MoPbRbO5 in C2/c; DFT-r2SCAN; average volume per atom 18.9 Å^3/atom
LiNH3At in P2_1; r²SCAN+rVV10; effective mass of electrons along the ab-plane normal 0.30 m_0; electron effective mass along a 0.32 m_0; electron mass parallel to the b-axis 0.33 m_0
CrSrC in P4/nmm; r²SCAN+rVV10; CIELAB lightness 63; CIELAB a* 4; yellowness (b*) 7; C* (CIELAB color) 8
Ru2Li3O6 in C2/m, 99Ru nuclear gamma resonance (NGR) spectrum; DFT-r2SCAN; Ru isomer shift relative to Ru metal -0.09 mm/s; eQV_zz(Ru) 0.57 mm/s; Ru-site V_zz 7.34 ×10²¹ V/m²; electric field gradient asymmetry η at the ruthenium nucleus 0.57